First-principles data

CuZn2WO6 (space group P1), neutral O vacancy (site 5 of 6), 30-atom cell / AM05 / total magnetic moment per cell 1 μB / largest local magnetic moment (spin contribution) 0.440 μB
CsMg4As3 (space group P4/mmm), S-on-As substitution (8-fold site), 1 in 12 / HSE06 (remark: doubtful) / total magnetic moment per cell 0.000 μB / largest local magnetic moment (spin contribution) 0.000 μB
Y3AlO6 (space group Cmc21), Cd-on-Al substitution, 1 in 4 / MS-B86bl / total magnetic moment per cell 0.999 μB / largest local magnetic moment (spin contribution) 0.442 μB
CdZn7S8 (space group Pm), P substituting for S (site 6 of 8), 1 in 16 / PBEsol (remark: doubtful) / total magnetic moment per cell 0.333 μB / largest local magnetic moment (spin contribution) 0.099 μB
MgZn3Si2O8 (space group C2), neutral vacancy on the Si sublattice, 28-atom cell / r2SCAN / total magnetic moment per cell 4 μB
KAgRuCl6 (space group P312), Se-on-Cl substitution, 16.7% Se / r2SCAN / total magnetic moment per cell 1 μB / largest local magnetic moment (spin contribution) 0.746 μB
Pb2Bi2Se5 (space group P-3m1), In substituting for Pb, 1 in 8 / rev-vdW-DF2 (remark: doubtful: the moment doesn't fit the electron count, so bands are partly filled on this k-mesh) / total magnetic moment per cell 0.552 μB / largest local magnetic moment (spin contribution) 0.104 μB
In5AlP4Sb2 (space group Pmm2), neutral P-on-In antisite (next to 2 P and 2 Sb), 24-atom cell / LDA / total magnetic moment per cell 0.003 μB / largest local magnetic moment (spin contribution) 0.001 μB
Mn2FeC6N6 (space group P-31m), neutral N-on-C antisite, 30-atom cell / PBEsol / total magnetic moment per cell 1 μB / largest local magnetic moment (spin contribution) 4.148 μB
Ga2Al3BN6 (space group R3), Hg substituting for Ga (site 2 of 2), 1 in 8 / MS2 / total magnetic moment per cell 1 μB / largest local magnetic moment (spin contribution) 0.158 μB
ramsdellite TiO2 (space group Pnma), La-on-Ti substitution, 1 in 8 / PBEsol / total magnetic moment per cell 1 μB / largest local magnetic moment (spin contribution) 0.385 μB
K3LiIrO4 (space group C2/c), neutral vacancy on the Li sublattice, 36-atom cell / PBEsol / total magnetic moment per cell 11 μB / largest local magnetic moment (spin contribution) 1.285 μB